Calculated properties

Compound & Symmetry & Theory & Electron-phonon mass enhancement parameter λ \\
\hline
Mg3B5C & P-62m & linear response in r²SCAN & 0.41 \\